{"formula": "gas-phase DI channel e⁻ + Zr(O)H₂ → 2e⁻ + Zr(O)H⁺ + H", "xc": "PBE0-D3(BJ)//ωB97X-D3(BJ)", "remark": "not checked against measurements", "thermochemical threshold at 0 K [eV]": 9.88}
{"formula": "neutral Nb atom interacting with a neutral Tc atom in vacuum", "case": "lowest state found, classical two-body scattering using the repulsive portion of V(R), COM collision energy", "xc": "scalar-relativistic LDA", "remark": "not checked against measurements", "transport cross section at 100 eV [Å²]": 4.26, "transport cross section at 300 eV [Å²]": 2.93, "transport cross section at 1000 eV [Å²]": 1.73, "transport cross section at 3000 eV [Å²]": 0.914}